When the reaction In(CH3)2* → InCH3* + CH3* (decomposition of an adsorbed fragment; the group's CH3 moves to a surface Si atom that is three or more bonds from its site, and its In atom bonds to a surface Si atom that is two bonds from its site) at the two atoms of one dimer (Si-In(CH3)2 and Si-CH3) on otherwise clean Si0.5Ge0.5(001)-2×1, strained to the lattice of Si (−2.0%) (2.36 nm² cell) is calculated with r2SCAN+rVV10 (remark: one random arrangement of the alloy), the C-Si distance at the transition state (a bond that the reaction forms) is 2.78 Å, the In-Si distance at the transition state (a bond that the reaction forms) is 3.65 Å, the In-C distance at the transition state (a bond that the reaction breaks) is 2.26 Å and the lower bound on the transition state's imaginary frequency is 65 cm-1.